First-principles data

- θ-aluminum oxide, S interstitial migration, q=0: hybrid DFT (HSE06) ΔEm ([0 1 0] direction) 0.02 eV
- Ca4LaO(BO3)3 (LaCOB) [Cm, no. 8], point defect V_Ca, Wyckoff position 4b at (0.13, 0.32, 0.34): DD-RSH-CAM (-/2-) defect level above the top of the valence band 2.80 eV, (-/2-) defect level below the bottom of the conduction band 5.25 eV
- CdZn2Te3 [Cc, no. 9], point defect H_i, under the most favorable growth conditions for the defect: r2SCAN+rVV10 with HSE06 band edges formation energy E_f of the defect with charge +1 for a Fermi level at the top of the valence band 1.22 eV, formation energy E_f of the defect with charge -1 for a Fermi level at the top of the valence band 3.28 eV
- (010) Ba2SiTe4 surface [P21/m, no. 11], Te termination above Ba2SiTe2, from the bulk band edges: r2SCAN+rVV10 ionization energy 5.23 eV
- CuIn2PS2 [I-4m2, no. 119], point defect Mg_Cu, under the most favorable growth conditions for the defect: r2SCAN with HSE06 band edges defect formation energy with EF halfway between the VBM and CBM -0.12 eV
- Cu2HgSnTe4 [I-42m, no. 121], point defect N_Te: r2SCAN+rVV10 with HSE06 band edges (0/-) defect level above the top of the valence band 0.02 eV, (0/-) defect level below the bottom of the conduction band 0.36 eV
- (100) SrMgSi surface [Pnma, no. 62], Sr termination above Mg, from the bulk band edges: hybrid DFT (HSE06) conduction band minimum below the vacuum level 1.53 eV
- SrCa8As6 [R-3, no. 148], point defect As_i, under the most favorable growth conditions for the defect: r2SCAN+rVV10 with HSE06 band edges formation energy E_f of the defect with charge +3 for a Fermi level at the top of the valence band 2.12 eV, formation energy E_f of the defect with charge +2 for a Fermi level at the top of the valence band 1.83 eV, formation energy E_f of the defect with charge +1 for a Fermi level at the top of the valence band 1.77 eV, formation energy E_f of the defect with charge 0 for a Fermi level at the top of the valence band 2.52 eV, formation energy E_f of the defect with charge -1 for a Fermi level at the top of the valence band 3.27 eV, formation energy E_f of the defect with charge -2 for a Fermi level at the top of the valence band 4.51 eV
- Li2CN2 (lithium carbodiimide) [I4/mmm, no. 139], point defect V_N: r2SCAN with HSE06 band edges photoluminescence linewidth at 300 K for recombination of a valence-band hole with the defect in charge state 0 0.95 eV
- alpha-quartz silicon dioxide [P3221, no. 154], point defect V_Si: DFT (r2SCAN) (remark: the host may rearrange around v_Si(-2)) (0/2-) defect level above the top of the valence band 3.32 eV
- Li3NbO4 [P2/c], C on O's site, site 4g at 0.27 0.39 0.5: hybrid DFT (HSE06) (remark: further charges may be stable) (4+/2-) defect level above the top of the valence band 3.11 eV, (4+/2-) defect level below the bottom of the conduction band 2.37 eV
- TbNiGe3 [Cmmm], (010) surface, ending in 2 Ge over Ni: DFT (r2SCAN) surface formation energy 1.68 J m-2
- Ni7PdSi8 [P-1, no. 2], neutral point defect V_Pd, Pd-rich limit: DFT (r2SCAN) unrelaxed E_form 2.59 eV, net magnetic moment change Δμ 0.0 Bohr magnetons
- (110) MgGa2SnN4 surface [I-42m, no. 121], MgSnN2 termination above Ga2N2, from the bulk band edges: hybrid DFT (HSE06) ionization energy 5.57 eV
- chalcopyrite BeGeP2: DFT (r2SCAN) mean atomic volume 17.5 Å^3/atom
- MgZnSe2 [Cm], V on Mg's site, site 2a at 0.25 0 0.74: r2SCAN+rVV10 with HSE06 band edges photoluminescence linewidth at 300 K for recombination of a valence-band hole with the defect in charge state 0 0.38 eV